Computed values

Ni2In2O7 (Fd-3m, cubic) by r²SCAN+U -> volume 10 Å³ per atom
Na12Nb4O15(O2) (Cm, monoclinic) by hybrid DFT (HSE06) -> volume 12 Å³ per atom
Ta2WSi (P42/nbc, tetragonal) by DFT (r2SCAN) -> volume 16 Å³ per atom
Ba24Ca47Si3P46 (P31m, trigonal) by LAK -> volume 31 Å³ per atom
Li2CuSbSe4 (I-42m, tetragonal) by r²SCAN+rVV10 -> volume 24 Å³ per atom
C14 LuMg2 by DFT (r2SCAN) -> volume 25 Å³ per atom
BiRhSn6Ge16O48 (P1, triclinic) by r²SCANh -> volume 13 Å³ per atom
CuAl3PN5 (P-421m) by DFT (r2SCAN) -> volume 10 Å³ per atom